Compound, Case, Theory, Remark, Bader charge of that O [e]
interstitial O in amorphous InGaZnO4, "charge -1, with O bonded to Ga at 1.96 Å, Zn at 1.97 Å, Zn at 2.11 Å, In at 2.13 Å", r²SCAN, a learned potential made the glass, -1.16